Relaxed structures from a DFT study of Cu on Ge's site at the perfect screw dislocation in Ge (Fd-3m)

They can include metastable forms and reference structures, such as a clean host or a free molecule. Learned potentials proposed many of the starting structures, and made any amorphous part.

The defect in the dipole's cell (CuGe575, charge +1), relaxed in r2SCAN:
576
Lattice="21.2816 -19.7002 2.0054 20.7081 19.7002 -2.014 0 0 16.0607" pbc="T T T"
Ge 30.178 10.255 -1.013
Ge 27.844 9.485 -0.788
Ge 13.865 6.907 -0.654
Ge 13.869 9.367 -0.721
Ge 25.53 6.215 -0.585
Ge 16.187 10.208 -0.585
Ge 23.179 10.281 -0.576
Ge 16.184 12.67 -0.553
Ge 25.489 13.589 -0.615
Ge 18.558 6.14 -0.489
Ge 20.872 6.983 -0.483
Ge 20.86 9.443 -0.53
Ge 23.169 12.745 -0.523
Ge 18.499 13.508 -0.479
Ge 18.592 3.682 -0.336
Ge 18.474 15.968 -0.343
Ge 20.78 16.821 -0.32
Ge 20.713 19.278 -0.062
Ge 16.452 0.383 -0.02
Ge 23.367 0.445 -0.013
Ge 40.806 0.405 -0.003
Ge 14.194 -0.47 0.057
Ge 5.836 0.472 0.086
Ge 30.082 0.573 0.15
Ge 21.09 -2.865 0.289
Ge 25.766 -3.642 0.441
Ge 14.118 -2.934 0.383
Ge 5.711 2.922 0.377
Ge 36.07 3.626 0.383
Ge 33.756 2.754 0.498
Ge 28.073 -2.77 0.603
Ge 8.043 3.675 0.637
Ge 11.829 -6.292 0.747
Ge 11.838 -3.872 0.671
Ge 8.042 6.156 0.741
Ge 30.445 -6.934 0.902
Ge 31.366 6.984 0.861
Ge 31.368 9.442 0.943
Ge 30.451 -9.413 0.973
Ge 10.355 9.43 1.019
Ge 9.475 -6.984 1.079
Ge 10.356 6.959 1.098
Ge 32.768 -6.154 1.235
Ge 29.018 6.298 1.192
Ge 12.692 10.202 1.24
Ge 32.759 -3.675 1.337
Ge 29.014 3.886 1.264
Ge 26.681 10.287 1.274
Ge 26.676 12.757 1.339
Ge 7.064 -2.775 1.437
Ge 12.754 2.802 1.411
Ge 15.052 6.109 1.4
Ge 24.365 7.004 1.447
Ge 17.362 9.405 1.438
Ge 24.355 9.466 1.414
Ge 15.008 13.488 1.443
Ge 26.722 2.992 1.536
Ge 22.047 6.169 1.531
Ge 17.371 6.944 1.492
Ge 19.68 10.243 1.478
Ge 19.667 12.703 1.522
Ge 21.982 13.544 1.51
Ge 4.75 -3.641 1.557
Ge 35.094 -2.931 1.585
Ge 15.072 3.647 1.557
Ge 10.755 -0.566 1.681
Ge 19.77 2.86 1.705
Ge 22.076 3.709 1.68
Ge 21.949 16.003 1.656
Ge 34.962 -0.482 1.866
Ge 17.551 -0.449 2.045
Ge 2.288 0.439 1.985
Ge 12.972 0.373 1.973
Ge 19.854 0.407 1.998
Ge 37.287 0.377 1.977
Ge 26.827 0.589 1.997
Ge 24.534 -0.359 2.074
Ge 6.974 -0.339 2.117
Ge 20.037 -16.838 2.269
Ge 22.342 -15.982 2.295
Ge 22.279 -3.671 2.332
Ge 17.601 -2.906 2.291
Ge 37.25 2.826 2.344
Ge 22.319 -13.523 2.436
Ge 15.293 -3.749 2.391
Ge 24.603 -2.817 2.409
Ge 4.541 3.742 2.391
Ge 17.657 -12.76 2.473
Ge 24.633 -12.68 2.518
Ge 17.651 -10.296 2.531
Ge 19.971 -9.449 2.492
Ge 19.968 -6.986 2.452
Ge 15.305 -6.207 2.529
Ge 22.287 -6.135 2.47
Ge 15.336 -13.605 2.56
Ge 24.632 -10.217 2.556
Ge 26.954 -6.909 2.643
Ge 10.626 -2.893 2.618
Ge 32.53 3.608 2.626
Ge 12.992 -9.489 2.731
Ge 26.947 -9.372 2.702
Ge 12.993 -7.04 2.742
Ge 29.956 0.495 2.737
Ge 29.257 -3.566 2.784
Ge 9.199 3.011 2.769
Ge 32.536 6.086 2.786
Ge 29.27 -6.07 2.852
Ge 30.178 10.264 3.009
Ge 9.102 0.6 3.052
Ge 33.974 -7.043 3.237
Ge 8.301 -6.132 3.158
Ge 30.181 2.903 3.155
Ge 11.547 6.121 3.175
Ge 8.315 -3.656 3.282
Ge 11.551 3.648 3.321
Ge 27.853 7.013 3.266
Ge 13.862 9.403 3.298
Ge 27.848 9.476 3.26
Ge 31.603 -2.88 3.37
Ge 13.871 6.936 3.366
Ge 16.187 10.218 3.43
Ge 23.174 10.273 3.436
Ge 25.484 13.575 3.388
Ge 18.549 6.133 3.523
Ge 25.533 6.193 3.454
Ge 20.866 6.976 3.529
Ge 20.855 9.436 3.483
Ge 16.178 12.678 3.461
Ge 23.166 12.735 3.488
Ge 18.493 13.517 3.538
Ge 36.274 -3.753 3.584
Ge 3.544 -2.838 3.626
Ge 16.267 2.821 3.623
Ge 25.558 3.73 3.579
Ge 38.582 -2.91 3.686
Ge 23.248 2.892 3.707
Ge 18.579 3.672 3.673
Ge 18.467 15.978 3.675
Ge 20.773 16.826 3.7
Ge 38.524 -0.452 3.925
Cu 27.991 -0.37 3.853
Ge 3.377 -0.393 3.982
Ge 21.024 -0.42 4.027
Ge 16.315 0.374 3.999
Ge 23.311 0.438 4.015
Ge 33.902 0.37 3.989
Ge 40.828 0.402 3.982
Ge 20.691 19.281 3.979
Ge 13.994 -0.485 4.106
Ge 5.635 0.46 4.067
Ge 23.518 -16.806 4.275
Ge 18.857 -16.025 4.31
Ge 18.771 -3.728 4.314
Ge 21.078 -2.875 4.299
Ge 31.65 -0.544 4.268
Ge 14.114 -2.935 4.396
Ge 5.709 2.924 4.394
Ge 36.056 3.644 4.412
Ge 18.832 -13.563 4.459
Ge 25.805 -13.499 4.527
Ge 21.149 -12.716 4.454
Ge 21.143 -10.252 4.501
Ge 23.463 -9.407 4.549
Ge 16.475 -7.029 4.523
Ge 23.464 -6.939 4.503
Ge 18.79 -6.187 4.451
Ge 25.827 -3.612 4.474
Ge 14.158 -12.798 4.616
Ge 16.476 -9.491 4.554
Ge 25.787 -6.09 4.614
Ge 11.781 -3.687 4.648
Ge 33.735 2.796 4.554
Ge 28.125 -12.682 4.706
Ge 14.16 -10.338 4.688
Ge 28.126 -10.223 4.723
Ge 11.783 -6.167 4.749
Ge 28.116 -2.63 4.725
Ge 7.989 3.861 4.691
Ge 7.998 6.282 4.772
Ge 30.457 -6.971 4.905
Ge 31.351 6.928 4.863
Ge 31.353 9.401 4.949
Ge 30.452 -9.437 4.975
Ge 10.36 9.436 5.035
Ge 9.468 -6.969 5.106
Ge 10.352 6.972 5.107
Ge 32.812 -6.288 5.232
Ge 29.039 6.104 5.21
Ge 32.823 -3.866 5.305
Ge 29.04 3.607 5.288
Ge 12.69 10.212 5.284
Ge 26.662 10.309 5.287
Ge 7.075 -2.817 5.418
Ge 15.049 6.094 5.412
Ge 24.348 9.467 5.43
Ge 26.659 12.768 5.359
Ge 12.763 2.764 5.457
Ge 26.732 2.786 5.545
Ge 22.037 6.17 5.546
Ge 17.369 6.938 5.508
Ge 24.353 7.004 5.461
Ge 17.361 9.402 5.451
Ge 19.681 10.243 5.491
Ge 19.671 12.705 5.532
Ge 15.009 13.487 5.466
Ge 21.989 13.547 5.522
Ge 4.756 -3.662 5.558
Ge 35.102 -2.939 5.595
Ge 15.08 3.625 5.575
Ge 9.07 0.553 5.697
Ge 19.758 2.86 5.715
Ge 22.064 3.71 5.687
Ge 21.959 16.01 5.666
Ge 26.81 0.266 5.801
Ge 35.146 -0.475 5.902
Ge 17.546 -0.454 6.009
Ge 6.855 -0.388 5.981
Ge 19.83 0.404 5.98
Ge 37.414 0.376 5.986
Ge 24.475 -0.409 6.053
Ge 12.855 0.329 6.136
Ge 2.284 0.437 6.051
Ge 20.04 -16.843 6.278
Ge 22.347 -15.993 6.305
Ge 22.24 -3.703 6.342
Ge 17.59 -2.91 6.296
Ge 37.266 2.819 6.347
Ge 22.322 -13.533 6.449
Ge 15.284 -3.758 6.409
Ge 24.545 -2.858 6.396
Ge 4.537 3.741 6.404
Ge 17.652 -12.757 6.491
Ge 24.637 -12.691 6.532
Ge 17.646 -10.297 6.547
Ge 19.963 -9.457 6.508
Ge 19.953 -7 6.469
Ge 15.299 -6.219 6.535
Ge 22.267 -6.158 6.485
Ge 15.334 -13.597 6.589
Ge 24.629 -10.232 6.57
Ge 9.199 2.878 6.638
Ge 12.975 -9.505 6.715
Ge 26.953 -9.42 6.712
Ge 12.977 -7.042 6.705
Ge 26.951 -6.955 6.654
Ge 29.28 -3.701 6.725
Ge 32.499 3.629 6.689
Ge 10.627 -3.02 6.781
Ge 32.521 6.104 6.815
Ge 29.277 -6.161 6.863
Ge 31.691 -0.623 6.934
Ge 30.173 10.241 7.014
Ge 10.726 -0.61 7.069
Ge 8.279 -6.128 7.184
Ge 31.619 -3.033 7.239
Ge 11.527 6.114 7.184
Ge 27.842 7.002 7.219
Ge 27.841 9.461 7.237
Ge 33.971 -7.03 7.299
Ge 8.276 -3.657 7.331
Ge 30.187 2.856 7.339
Ge 11.511 3.638 7.305
Ge 13.869 9.365 7.307
Ge 25.538 6.149 7.433
Ge 13.866 6.905 7.375
Ge 16.186 10.208 7.445
Ge 25.488 13.589 7.414
Ge 18.555 6.14 7.54
Ge 20.87 6.983 7.546
Ge 20.857 9.444 7.5
Ge 23.177 10.282 7.452
Ge 16.183 12.67 7.476
Ge 23.168 12.747 7.508
Ge 36.275 -3.754 7.597
Ge 3.565 -2.841 7.631
Ge 16.283 2.828 7.649
Ge 25.556 3.669 7.558
Ge 18.498 13.509 7.551
Ge 38.579 -2.909 7.711
Ge 23.234 2.879 7.708
Ge 18.588 3.681 7.691
Ge 18.475 15.969 7.687
Ge 20.781 16.823 7.71
Ge 33.826 0.318 7.864
Ge 38.518 -0.454 7.984
Ge 3.517 -0.391 8.003
Ge 20.969 -0.427 8.031
Ge 27.814 -0.423 8.008
Ge 16.451 0.382 8.007
Ge 23.259 0.426 7.999
Ge 40.803 0.406 8.019
Ge 20.711 19.28 7.963
Ge 14.193 -0.47 8.085
Ge 5.836 0.472 8.116
Ge 23.511 -16.805 8.3
Ge 18.864 -16.022 8.32
Ge 18.755 -3.729 8.328
Ge 21.059 -2.88 8.31
Ge 30.028 0.535 8.292
Ge 14.116 -2.937 8.413
Ge 5.711 2.922 8.407
Ge 36.066 3.622 8.417
Ge 18.834 -13.565 8.471
Ge 21.148 -12.721 8.464
Ge 21.138 -10.263 8.513
Ge 16.463 -7.03 8.541
Ge 23.449 -6.963 8.514
Ge 18.777 -6.189 8.465
Ge 25.754 -3.666 8.462
Ge 33.752 2.755 8.536
Ge 25.805 -13.5 8.552
Ge 14.144 -12.779 8.637
Ge 16.469 -9.491 8.57
Ge 23.455 -9.422 8.562
Ge 25.767 -6.127 8.617
Ge 28.08 -2.833 8.632
Ge 14.143 -10.31 8.703
Ge 11.837 -3.876 8.7
Ge 8.044 3.672 8.668
Ge 28.119 -12.667 8.773
Ge 28.123 -10.213 8.771
Ge 11.826 -6.299 8.777
Ge 8.042 6.152 8.774
Ge 30.465 -6.984 8.93
Ge 31.351 6.965 8.892
Ge 30.461 -9.447 9.001
Ge 31.359 9.428 8.973
Ge 9.472 -6.995 9.107
Ge 10.357 6.952 9.133
Ge 10.358 9.419 9.058
Ge 28.999 6.267 9.222
Ge 32.778 -6.175 9.264
Ge 28.988 3.845 9.29
Ge 12.695 10.192 9.272
Ge 26.682 10.281 9.296
Ge 32.782 -3.696 9.358
Ge 12.754 2.804 9.443
Ge 15.051 6.109 9.432
Ge 24.358 9.455 9.431
Ge 26.676 12.753 9.365
Ge 7.064 -2.774 9.467
Ge 17.371 6.943 9.524
Ge 24.369 6.985 9.457
Ge 17.361 9.405 9.469
Ge 19.678 10.244 9.509
Ge 15.011 13.484 9.475
Ge 21.98 13.546 9.539
Ge 4.749 -3.641 9.587
Ge 35.109 -2.937 9.613
Ge 26.712 2.9 9.592
Ge 15.073 3.646 9.589
Ge 22.046 6.164 9.557
Ge 19.666 12.704 9.553
Ge 10.759 -0.566 9.713
Ge 19.764 2.856 9.733
Ge 22.071 3.704 9.704
Ge 21.947 16.005 9.687
Ge 34.988 -0.486 9.886
Ge 26.631 0.438 9.942
Ge 2.287 0.441 10.012
Ge 12.976 0.373 10.005
Ge 19.832 0.403 10.032
Ge 37.304 0.376 10
Ge 17.537 -0.453 10.08
Ge 24.374 -0.404 10.051
Ge 6.973 -0.339 10.148
Ge 20.034 -16.839 10.297
Ge 22.34 -15.984 10.324
Ge 17.595 -2.911 10.323
Ge 15.288 -3.753 10.423
Ge 22.238 -3.7 10.352
Ge 24.543 -2.851 10.403
Ge 37.256 2.824 10.373
Ge 4.54 3.742 10.421
Ge 22.316 -13.525 10.466
Ge 17.652 -12.766 10.504
Ge 24.631 -12.684 10.548
Ge 19.962 -9.461 10.521
Ge 19.953 -7.001 10.48
Ge 22.266 -6.158 10.496
Ge 15.332 -13.609 10.592
Ge 17.645 -10.303 10.56
Ge 24.63 -10.224 10.586
Ge 15.299 -6.212 10.56
Ge 10.627 -2.895 10.648
Ge 26.946 -9.381 10.731
Ge 26.953 -6.923 10.67
Ge 32.548 3.64 10.669
Ge 12.984 -9.499 10.762
Ge 12.987 -7.047 10.772
Ge 29.31 -3.66 10.757
Ge 9.199 3.01 10.801
Ge 32.546 6.11 10.821
Ge 29.292 -6.132 10.871
Ge 30.096 0.587 10.935
Ge 30.178 10.266 11.037
Ge 9.103 0.599 11.084
Ge 8.301 -6.134 11.186
Ge 30.199 2.998 11.212
Ge 11.546 6.121 11.212
Ge 33.98 -7.054 11.269
Ge 8.316 -3.657 11.31
Ge 27.848 7.022 11.29
Ge 13.862 9.401 11.333
Ge 27.847 9.481 11.286
Ge 31.627 -2.907 11.385
Ge 11.551 3.647 11.356
Ge 13.871 6.934 11.399
Ge 25.485 13.575 11.414
Ge 25.529 6.197 11.472
Ge 20.857 9.434 11.511
Ge 16.187 10.216 11.463
Ge 23.177 10.27 11.457
Ge 16.177 12.677 11.495
Ge 23.167 12.734 11.512
Ge 36.281 -3.756 11.617
Ge 25.544 3.738 11.593
Ge 18.551 6.131 11.553
Ge 20.869 6.972 11.559
Ge 18.492 13.517 11.57
Ge 38.587 -2.911 11.718
Ge 3.543 -2.837 11.656
Ge 16.269 2.82 11.655
Ge 23.241 2.891 11.735
Ge 18.582 3.669 11.706
Ge 18.466 15.978 11.709
Ge 20.773 16.826 11.732
Ge 27.975 -0.345 11.892
Ge 38.537 -0.452 11.953
Ge 3.374 -0.392 12.011
Ge 16.321 0.374 12.041
Ge 23.283 0.439 12.041
Ge 33.978 0.375 12.017
Ge 40.836 0.403 12.011
Ge 20.69 19.281 12.013
Ge 13.998 -0.484 12.143
Ge 21.005 -0.421 12.066
Ge 5.633 0.46 12.098
Ge 23.517 -16.806 12.304
Ge 18.86 -16.026 12.341
Ge 18.768 -3.729 12.346
Ge 21.074 -2.877 12.329
Ge 31.769 -0.577 12.285
Ge 14.116 -2.935 12.429
Ge 5.708 2.925 12.425
Ge 36.07 3.648 12.444
Ge 18.832 -13.565 12.489
Ge 21.148 -12.718 12.484
Ge 21.14 -10.257 12.531
Ge 23.454 -6.95 12.528
Ge 18.79 -6.188 12.481
Ge 25.747 -3.637 12.476
Ge 25.804 -13.5 12.558
Ge 14.166 -12.787 12.648
Ge 16.479 -9.487 12.585
Ge 23.458 -9.414 12.578
Ge 16.476 -7.026 12.554
Ge 25.773 -6.106 12.632
Ge 28.063 -2.773 12.602
Ge 33.754 2.803 12.58
Ge 28.124 -12.683 12.737
Ge 14.165 -10.33 12.72
Ge 11.782 -3.686 12.68
Ge 7.988 3.862 12.723
Ge 28.125 -10.225 12.755
Ge 11.784 -6.166 12.78
Ge 7.998 6.283 12.803
Ge 30.462 -6.98 12.946
Ge 31.362 6.956 12.897
Ge 30.452 -9.442 13.013
Ge 31.361 9.422 12.982
Ge 9.468 -6.967 13.136
Ge 10.349 6.977 13.144
Ge 10.356 9.444 13.075
Ge 29.044 6.162 13.247
Ge 32.819 -6.298 13.263
Ge 32.829 -3.879 13.339
Ge 29.046 3.687 13.333
Ge 12.688 10.215 13.319
Ge 26.663 10.315 13.315
Ge 7.075 -2.817 13.447
Ge 15.051 6.094 13.444
Ge 26.659 12.771 13.387
Ge 12.764 2.764 13.489
Ge 17.371 6.936 13.539
Ge 24.353 7.018 13.483
Ge 17.363 9.4 13.482
Ge 24.347 9.477 13.453
Ge 19.683 10.241 13.521
Ge 15.008 13.488 13.501
Ge 4.756 -3.663 13.587
Ge 35.107 -2.939 13.625
Ge 26.718 2.925 13.603
Ge 15.081 3.625 13.608
Ge 22.042 6.171 13.577
Ge 19.673 12.703 13.563
Ge 21.992 13.544 13.55
Ge 9.069 0.553 13.727
Ge 19.764 2.86 13.75
Ge 22.07 3.711 13.723
Ge 21.961 16.007 13.696
Ge 35.19 -0.474 13.935
Ge 26.828 0.48 13.91
Ge 6.853 -0.388 14.01
Ge 24.519 -0.382 14.048
Ge 19.853 0.406 14.034
Ge 37.446 0.378 14.023
Ge 17.56 -0.452 14.055
Ge 2.284 0.438 14.084
Ge 12.854 0.329 14.17
Ge 20.045 -16.842 14.308
Ge 22.35 -15.991 14.336
Ge 17.6 -2.907 14.332
Ge 15.291 -3.753 14.442
Ge 22.257 -3.682 14.372
Ge 24.568 -2.829 14.432
Ge 37.278 2.822 14.379
Ge 4.538 3.744 14.435
Ge 22.325 -13.53 14.48
Ge 17.66 -12.751 14.522
Ge 19.97 -9.449 14.539
Ge 19.964 -6.988 14.499
Ge 22.28 -6.143 14.514
Ge 15.343 -13.591 14.619
Ge 24.639 -12.687 14.563
Ge 17.653 -10.29 14.578
Ge 24.631 -10.227 14.6
Ge 15.306 -6.213 14.567
Ge 12.983 -9.492 14.746
Ge 26.955 -9.409 14.739
Ge 12.983 -7.031 14.737
Ge 26.949 -6.941 14.68
Ge 29.261 -3.64 14.744
Ge 9.199 2.878 14.669
Ge 32.516 3.65 14.709
Ge 10.628 -3.019 14.812
Ge 32.535 6.123 14.844
Ge 29.267 -6.115 14.876
Ge 31.735 -0.615 14.902
Ge 10.724 -0.609 15.1
Ge 8.28 -6.125 15.213
Ge 11.527 6.113 15.215
Ge 33.968 -7.028 15.338
Ge 31.619 -3.016 15.256
Ge 11.51 3.638 15.337
Ge 27.845 7.036 15.26
Ge 8.276 -3.656 15.361
Ge 30.202 2.91 15.356
Ge 36.27 -3.753 15.633
Ge 25.541 3.765 15.596
Ge 38.576 -2.908 15.746
Ge 3.566 -2.842 15.661
Ge 16.286 2.829 15.68
Ge 23.249 2.896 15.749
Ge 33.848 0.322 15.879
Ge 38.522 -0.455 16.028
Ge 3.517 -0.392 16.034
Ge 21.04 -0.411 16.081
Ge 27.848 -0.343 16.053
Ge 23.512 -16.803 16.332
Ge 18.872 -16.018 16.352
Ge 18.776 -3.715 16.362
Ge 18.841 -13.56 16.502
Ge 21.154 -12.715 16.495
Ge 21.145 -10.255 16.545
Ge 23.458 -6.95 16.546
Ge 18.792 -6.176 16.497
Ge 25.807 -13.496 16.583
Ge 16.479 -9.481 16.601
Ge 23.461 -9.411 16.592
Ge 16.474 -7.02 16.572
Ge 25.776 -6.108 16.647
Ge 14.156 -12.766 16.665
Ge 14.153 -10.298 16.733
Ge 28.119 -12.659 16.803
Ge 28.122 -10.203 16.8
